1. an isolated pair of neutral He and Sc atoms, lowest electronic state found, spin-unrestricted: scalar-relativistic r²SCAN ⟨S**2⟩ at r = 3.25 Å 1.22, ⟨S**2⟩ at r = 3.5 Å 1.21
2. neutral Si atom interacting with a neutral Kr atom in vacuum, spin treatment: unrestricted, state: lowest found: scalar-relativistic r²SCAN ⟨S**2⟩ at r = 1.8 Å 2.02, ⟨S**2⟩ at r = 2 Å 2.02, ⟨S**2⟩ at r = 2.2 Å 2.02, ⟨S**2⟩ at r = 2.4 Å 2.02, ⟨S**2⟩ at r = 2.6 Å 2.01, ⟨S**2⟩ at r = 2.8 Å 2.01
3. neutral Kr atom interacting with a neutral Re atom in vacuum, spin treatment: unrestricted, state: lowest found: scalar-relativistic r²SCAN ⟨S**2⟩ at r = 3.75 Å 8.79
4. an isolated pair of neutral Ar and Os atoms, lowest electronic state found, spin-unrestricted: scalar-relativistic r²SCAN ⟨S**2⟩ at r = 1.3 Å 2.01, ⟨S**2⟩ at r = 1.4 Å 2.02, ⟨S**2⟩ at r = 1.5 Å 2.02, ⟨S**2⟩ at r = 1.6 Å 2.01, ⟨S**2⟩ at r = 1.8 Å 2.07, ⟨S**2⟩ at r = 2 Å 6.01
5. neutral O atom interacting with a neutral Mo atom in vacuum, spin treatment: unrestricted, state: lowest found: scalar-relativistic r²SCAN ⟨S**2⟩ at r = 1 Å 2.00, ⟨S**2⟩ at r = 1.1 Å 2.00, ⟨S**2⟩ at r = 1.2 Å 2.00, ⟨S**2⟩ at r = 1.3 Å 2.01, ⟨S**2⟩ at r = 1.4 Å 2.01, ⟨S**2⟩ at r = 1.5 Å 6.02
6. neutral B atom interacting with a neutral Rb atom in vacuum, spin treatment: unrestricted, state: lowest found: scalar-relativistic r²SCAN ⟨S**2⟩ at r = 0.125 Å 6.00, ⟨S**2⟩ at r = 0.15 Å 6.00, ⟨S**2⟩ at r = 0.2 Å 6.00, ⟨S**2⟩ at r = 0.25 Å 6.00, ⟨S**2⟩ at r = 0.3 Å 2.01, ⟨S**2⟩ at r = 0.35 Å 2.00
7. neutral Al atom interacting with a neutral I atom in vacuum, spin treatment: unrestricted, state: lowest found: scalar-relativistic r²SCAN ⟨S**2⟩ at r = 0.25 Å 0.00, ⟨S**2⟩ at r = 0.3 Å 0.00, ⟨S**2⟩ at r = 0.35 Å 0.00, ⟨S**2⟩ at r = 0.4 Å 2.01, ⟨S**2⟩ at r = 0.45 Å 6.01, ⟨S**2⟩ at r = 0.5 Å 2.10
8. neutral V atom interacting with a neutral Zn atom in vacuum, spin treatment: unrestricted, state: lowest found: scalar-relativistic r²SCAN ⟨S**2⟩ at r = 0.25 Å 3.76, ⟨S**2⟩ at r = 0.3 Å 3.76, ⟨S**2⟩ at r = 0.35 Å 3.76, ⟨S**2⟩ at r = 0.4 Å 3.76, ⟨S**2⟩ at r = 0.45 Å 0.75, ⟨S**2⟩ at r = 0.5 Å 3.77
9. neutral Rb atom interacting with a neutral Nb atom in vacuum, spin treatment: unrestricted, state: lowest found: scalar-relativistic r²SCAN ⟨S**2⟩ at r = 1.3 Å 6.01, ⟨S**2⟩ at r = 1.4 Å 6.02, ⟨S**2⟩ at r = 1.5 Å 6.02, ⟨S**2⟩ at r = 1.6 Å 6.02, ⟨S**2⟩ at r = 1.8 Å 6.04, ⟨S**2⟩ at r = 2 Å 6.07
10. neutral Sc atom interacting with a neutral Pt atom in vacuum, spin treatment: unrestricted, state: lowest found: scalar-relativistic r²SCAN ⟨S**2⟩ at r = 0.3 Å 8.76, ⟨S**2⟩ at r = 0.35 Å 0.76, ⟨S**2⟩ at r = 0.4 Å 0.75, ⟨S**2⟩ at r = 0.45 Å 0.76, ⟨S**2⟩ at r = 0.5 Å 3.76, ⟨S**2⟩ at r = 0.6 Å 3.76
11. neutral B atom interacting with a neutral Mo atom in vacuum, spin treatment: unrestricted, state: lowest found: scalar-relativistic r²SCAN ⟨S**2⟩ at r = 0.9 Å 3.79, ⟨S**2⟩ at r = 1 Å 3.78, ⟨S**2⟩ at r = 1.1 Å 3.79, ⟨S**2⟩ at r = 1.2 Å 3.80, ⟨S**2⟩ at r = 1.3 Å 0.83, ⟨S**2⟩ at r = 1.4 Å 0.90
12. an isolated pair of neutral Li and W atoms, lowest electronic state found, spin-unrestricted: scalar-relativistic r²SCAN ⟨S**2⟩ at r = 1.5 Å 0.88, ⟨S**2⟩ at r = 1.6 Å 8.82, ⟨S**2⟩ at r = 1.8 Å 8.82, ⟨S**2⟩ at r = 2 Å 8.82, ⟨S**2⟩ at r = 2.2 Å 8.82
13. neutral Li atom interacting with a neutral Pt atom in vacuum, spin treatment: unrestricted, state: lowest found: scalar-relativistic r²SCAN ⟨S**2⟩ at r = 0.125 Å 0.75, ⟨S**2⟩ at r = 0.15 Å 0.75, ⟨S**2⟩ at r = 0.2 Å 0.75, ⟨S**2⟩ at r = 0.25 Å 0.75, ⟨S**2⟩ at r = 0.3 Å 0.75, ⟨S**2⟩ at r = 0.35 Å 0.75
14. neutral Be atom interacting with a neutral Na atom in vacuum, spin treatment: unrestricted, state: lowest found: scalar-relativistic r²SCAN ⟨S**2⟩ at r = 1.2 Å 0.77, ⟨S**2⟩ at r = 1.3 Å 0.77, ⟨S**2⟩ at r = 1.4 Å 0.77, ⟨S**2⟩ at r = 1.5 Å 0.77, ⟨S**2⟩ at r = 1.6 Å 0.77, ⟨S**2⟩ at r = 1.8 Å 0.76
15. neutral B atom interacting with a neutral Te atom in vacuum, spin treatment: unrestricted, state: lowest found: scalar-relativistic r²SCAN ⟨S**2⟩ at r = 0.15 Å 0.75, ⟨S**2⟩ at r = 0.2 Å 0.75, ⟨S**2⟩ at r = 0.25 Å 0.75, ⟨S**2⟩ at r = 0.3 Å 0.75, ⟨S**2⟩ at r = 0.35 Å 0.75, ⟨S**2⟩ at r = 0.4 Å 0.75
16. neutral Rh atom interacting with a neutral W atom in vacuum, spin treatment: unrestricted, state: lowest found: scalar-relativistic r²SCAN ⟨S**2⟩ at r = 0.9 Å 3.92, ⟨S**2⟩ at r = 1 Å 3.87, ⟨S**2⟩ at r = 1.1 Å 3.77, ⟨S**2⟩ at r = 1.2 Å 3.76, ⟨S**2⟩ at r = 1.3 Å 3.76, ⟨S**2⟩ at r = 1.4 Å 3.77
17. an isolated pair of neutral V and Hg atoms, lowest electronic state found, spin-unrestricted: scalar-relativistic r²SCAN ⟨S**2⟩ at r = 1.3 Å 8.76, ⟨S**2⟩ at r = 1.4 Å 8.76, ⟨S**2⟩ at r = 1.5 Å 8.76, ⟨S**2⟩ at r = 1.6 Å 8.76, ⟨S**2⟩ at r = 1.8 Å 8.76, ⟨S**2⟩ at r = 2 Å 8.76
18. neutral Li atom interacting with a neutral Y atom in vacuum, spin treatment: unrestricted, state: lowest found: scalar-relativistic r²SCAN ⟨S**2⟩ at r = 2.4 Å 2.29
19. an isolated pair of neutral Cu and Ru atoms, lowest electronic state found, spin-unrestricted: scalar-relativistic r²SCAN ⟨S**2⟩ at r = 1.3 Å 0.76, ⟨S**2⟩ at r = 1.4 Å 0.86, ⟨S**2⟩ at r = 1.5 Å 1.28, ⟨S**2⟩ at r = 1.6 Å 3.79, ⟨S**2⟩ at r = 1.8 Å 3.79, ⟨S**2⟩ at r = 2 Å 3.80
20. neutral Lu atom interacting with a neutral Hf atom in vacuum, spin treatment: unrestricted, state: lowest found: scalar-relativistic r²SCAN ⟨S**2⟩ at r = 0.9 Å 0.76, ⟨S**2⟩ at r = 1 Å 0.76, ⟨S**2⟩ at r = 1.1 Å 0.76, ⟨S**2⟩ at r = 1.2 Å 3.76, ⟨S**2⟩ at r = 1.3 Å 3.76, ⟨S**2⟩ at r = 1.4 Å 3.76
21. neutral O atom interacting with a neutral Zn atom in vacuum, spin treatment: unrestricted, state: lowest found: scalar-relativistic r²SCAN ⟨S**2⟩ at r = 0.9 Å 0.00, ⟨S**2⟩ at r = 1 Å 0.00, ⟨S**2⟩ at r = 1.1 Å 0.00, ⟨S**2⟩ at r = 1.2 Å 0.00, ⟨S**2⟩ at r = 1.3 Å 0.00, ⟨S**2⟩ at r = 1.4 Å 0.00
22. neutral Ar atom interacting with a neutral Au atom in vacuum, spin treatment: unrestricted, state: lowest found: scalar-relativistic r²SCAN ⟨S**2⟩ at r = 0.3 Å 0.75, ⟨S**2⟩ at r = 0.35 Å 0.75, ⟨S**2⟩ at r = 0.4 Å 0.75, ⟨S**2⟩ at r = 0.45 Å 0.76, ⟨S**2⟩ at r = 0.5 Å 0.76, ⟨S**2⟩ at r = 0.6 Å 0.75
23. neutral Si atom interacting with a neutral Cd atom in vacuum, spin treatment: unrestricted, state: lowest found: scalar-relativistic r²SCAN ⟨S**2⟩ at r = 1.8 Å 2.01, ⟨S**2⟩ at r = 2 Å 2.01, ⟨S**2⟩ at r = 2.2 Å 2.01, ⟨S**2⟩ at r = 2.4 Å 2.02
24. neutral H atom interacting with a neutral Ni atom in vacuum, spin treatment: unrestricted, state: lowest found: scalar-relativistic r²SCAN ⟨S**2⟩ at r = 0.05 Å 0.75, ⟨S**2⟩ at r = 0.07 Å 0.75, ⟨S**2⟩ at r = 0.1 Å 0.75, ⟨S**2⟩ at r = 0.125 Å 0.75, ⟨S**2⟩ at r = 0.15 Å 0.75, ⟨S**2⟩ at r = 0.2 Å 0.75